First-principles data

B2 CuPd, Pt_Cu, 3.12% Pt substitution; r²SCAN; a 2.985 Å; mean dopant-site bond length (CN = 8) 2.649 Å; lattice volume change on a per-atom basis 0.605 %
AlB2-type B2Sc [P6/mmm], Cl_B, 1 out of 16; r²SCAN; a 3.184 Å; cell parameter along the c axis 3.575 Å; mean dopant-site bond length (CN = 3) 2.254 Å; lattice volume change on a per-atom basis 4.074 %
SrGa2Se2Te2 [Cccm]; GGA-PBEsol; a 6.500 Å; lattice parameter b 11.20 Å; cell parameter along the c axis 11.26 Å
Mn4N3 [I4/mmm]; r²SCAN; a 4.165 Å; cell parameter along the c axis 8.148 Å
AlGe3Sr2Zn4 [P-4m2]; r²SCAN; a 4.296 Å; cell parameter along the c axis 10.88 Å
CaH2O2-II; HSE; a 5.489 Å; lattice parameter b 6.080 Å; cell parameter along the c axis 6.029 Å
AlCo [P3m1]; GGA-PBEsol; a 2.658 Å; cell parameter along the c axis 16.36 Å
LaMgSr4 [Amm2]; r²SCAN; a 6.343 Å; lattice parameter b 12.72 Å; cell parameter along the c axis 6.799 Å; theoretical density 3.109 g/cm^3; mean nearest-neighbor separation 3.729 Å; mean Mg–neighbor distance (12 nearest neighbors) 3.971 Å
FeRh2S4 [I41/amd]; GGA-PBEsol; a 6.713 Å; cell parameter along the c axis 9.531 Å
Ge2Si5C5 [P3m1]; r²SCAN; a 3.191 Å; cell parameter along the c axis 16.66 Å
ZrNH [F-43m]; HSE; a 4.986 Å; theoretical density 5.691 g/cm^3; mean nearest-neighbor separation 2.159 Å; smallest interatomic separation 2.159 Å
BiSbSeTe2 [Cm]; r2SCAN+D3(BJ); a 22.13 Å; lattice parameter b 4.254 Å; cell parameter along the c axis 10.41 Å; theoretical density 6.956 g/cm^3; mean nearest-neighbor separation 2.965 Å; conventional-cell β 103.7 degrees
NaPrS2 [R-3m]; GGA-PBEsol; a 4.064 Å; cell parameter along the c axis 19.68 Å; theoretical density 4.035 g/cm^3; mean nearest-neighbor separation 2.830 Å; smallest interatomic separation 2.796 Å
CoFeSb2Ti2 [I-42d]; GGA-PBEsol; a 5.842 Å; cell parameter along the c axis 11.69 Å; theoretical density 7.557 g/cm^3; mean nearest-neighbor separation 2.527 Å; smallest interatomic separation 2.526 Å
IrO6Sr3 [P2_1/c], K_Sr (8-fold site), 1 out of 12; r²SCAN (remark: not the ground state); a 5.845 Å; lattice parameter b 6.037 Å; cell parameter along the c axis 10.15 Å; mean dopant-site bond length (CN = 8) 2.857 Å; lattice volume change on a per-atom basis 0.352 %
orthorhombic CaO3Ti, In_Ca, 1 out of 8; r²SCAN; a 5.451 Å; lattice parameter b 7.631 Å; cell parameter along the c axis 5.343 Å; mean dopant-site bond length (CN = 8) 2.421 Å; lattice volume change on a per-atom basis -0.259 %
BaCdOSe [P6_3mc]; HSE; a 4.294 Å; cell parameter along the c axis 12.77 Å
BaLaRu2Ge2 [P4mm], Ni substituting for Ru, 1 in 8; r²SCAN; a 4.302 Å; cell parameter along the c axis 7.993 Å; mean dopant-site bond length (CN = 4) 2.470 Å; lattice volume change on a per-atom basis -0.827 %
Si10TiW4 [I4/mmm], Al_Si (site 5 of 5), 5% Al substitution; r²SCAN; a 3.203 Å; cell parameter along the c axis 39.79 Å; mean dopant-site bond length (CN = 10) 2.686 Å; lattice volume change on a per-atom basis 0.751 %
InOY3 [P6_3/mmc]; r²SCAN; a 6.799 Å; cell parameter along the c axis 5.569 Å
Ge2Si [Cm], Sb substituting for Ge (next to 2 Ge and 2 Si), 1 in 24; r²SCAN; a 6.890 Å; lattice parameter b 11.84 Å; cell parameter along the c axis 6.501 Å; mean dopant-site bond length (CN = 4) 2.608 Å; lattice volume change on a per-atom basis 1.522 %
RuPt5 [P4/mmm]; r²SCAN; a 2.750 Å; cell parameter along the c axis 11.89 Å; theoretical density 19.88 g/cm^3; mean nearest-neighbor separation 2.723 Å; smallest interatomic separation 2.695 Å
CuNi2Ti [P4/mmm]; r²SCAN; a 3.040 Å; cell parameter along the c axis 5.195 Å; theoretical density 7.916 g/cm^3; mean nearest-neighbor separation 2.503 Å; smallest interatomic separation 2.494 Å
Cd4HgS4Se [Cm]; HSE; a 7.280 Å; lattice parameter b 4.203 Å; cell parameter along the c axis 17.33 Å